First-principles data

Calculations on the (010) surface of Ca2SnO4 (Pbam) (on: anion) with r2SCAN yield an adsorption energy of H on an anion of 0.63 eV.

Calculations on a Nb3Ru5B2(100) slab (P4/mbm) with r2SCAN yield a surface energy of 2.99 J/m².

Calculations on Lu6MgZrTa8O32 (C2) (no spin) with r2SCANh yield a density of 8.99 g/cm³.

With r2SCAN, we obtain for MgHfB4 (P6/mmm) a density of 6.93 g/cm³, an energy above competing phases of 29 meV/atom, a cohesive energy of 6.07 eV/atom and a states at Fermi level of 0.11 per eV per atom.

With r2SCAN, we obtain for Cu2ZnGeTeS3 (P1) a volume of 20.4 Å³ per atom.

Calculations on Zn2NCl (Pna2_1) with r2SCAN yield a net moment of 0.00 μB per atom.

Calculations on a CaRh6As4(20-21) slab (P-6m2) with r2SCAN yield a surface energy of 1.24 J/m².

Calculations on Hf4PdCu (P4/mmm) with r2SCAN yield a bulk modulus of 135 GPa.

Calculations on FeGe2 (I4/mcm) with r2SCAN yield an energy of formation of 0.09 eV per atom.

Calculations on HgNi2Se3 (P-3m1) with r2SCAN yield an energy of formation of -0.34 eV per atom.

With r2SCAN+rVV10, we obtain for NaHoO2 (C2/c) (remark: 4f levels left out) a calculated band gap of 5.03 eV.

With r2SCAN, we obtain for Ag3SF (R3) a calculated least direct gap of 0.90 eV.

Calculations on Ca5Si2N6 (C2/m) with HSE06 yield a complexity factor of the electrons in HSE06 of 2.6, an electron mass in HSE06, in the lightest direction of 0.39 mₑ, an electron mass in HSE06, in the heaviest direction of 6.13 mₑ, a least vertical distance from the electrons' band to the next, near its edge, in HSE06 of 0.10 eV, an assured complexity factor of the electrons in HSE06 of 1 and an assured density-of-states mass of the electrons in HSE06 of 0.60 mₑ.

Calculations on the (100) surface of KAg7Ta4Nb4O24 (I4mm) with r2SCAN yield a surface energy of 1.38 J/m².

Calculations on CaSc5Pd6 (Cmmm) with r2SCAN yield a shear modulus of 35 GPa and a Young's modulus of 95 GPa.

Calculations on Cr4Sn3Sb(PO4)8 (Cm) with r2SCAN+U yield a volume of 12.2 Å³ per atom.

Calculations on Ag2InAlTe4 (I-4) with r2SCAN+rVV10 yield a density of 5.66 g/cm³, an energy above competing phases of 0 meV/atom and a cohesive energy of 3.20 eV/atom.

With HSE06, we obtain for Mg3Nb2O8 (I41/a) a volume of 11.3 Å³ per atom.

With r2SCAN+rVV10, we obtain for Bi2SbTe3 (P-3m1) a shear modulus of 20 GPa and a Young's modulus of 50 GPa.

With r2SCAN, we obtain for an Y3Cu4Ge4(121) slab (Immm) a work function of 3.94 eV.

Calculations on the (121) surface of Ag2CuPTe4 (I-4) with r2SCAN+rVV10 yield a surface energy of 0.41 J/m².

With RPBE, we obtain for a SrGaSn(10-14) slab (P6_3/mmc) (remark: relaxed again to a volume 8% larger than its try's) an adsorption energy of H by RPBE of -0.28 eV, an adsorption energy of OH by RPBE of -1.05 eV and an adsorption energy of H less that of OH by RPBE of 0.77 eV.

With r2SCAN+rVV10, we obtain for a Ti5N2(31-1) slab (C2/c) a work function of 3.15 eV.

Calculations on PbSnTe2 (P4/mmm) with HSEsol yield an energy of formation of -0.35 eV per atom.

Calculations on Sr2Mg2Bi3 (C2/m) with r2SCAN+rVV10 yield a density of 6.16 g/cm³, an energy above competing phases of 14 meV/atom and a cohesive energy of 2.98 eV/atom.

Calculations on Ag2AsSe3 (Imm2) with r2SCAN+rVV10 yield a net moment of 0.00 μB per atom.

With r2SCAN, we obtain for a zinc-blende MgSe(110) slab an ionization potential of 6.45 eV.

With an optimally tuned hybrid (PBE-based), we obtain for Ga2AlN3 (Cmc2_1) a tuned share of exact exchange at short range of 26.7 % and a spread of the Wannier function that it's tuned on of 1.39 Å².

Calculations on the (111) surface of MgCoGe2 (Cmcm) (no spin) with r2SCAN yield a surface energy of 1.08 J/m².

Calculations on CuGa5Te8 (P-42m) with r2SCAN+rVV10 yield an energy of formation of -0.36 eV per atom.

Calculations on FePd4 (I4/m) with r2SCAN yield a shear modulus of 54 GPa and a Young's modulus of 147 GPa.

Calculations on BeZnGe2As4 (I-4) with r2SCAN+rVV10 yield a volume of 20.9 Å³ per atom.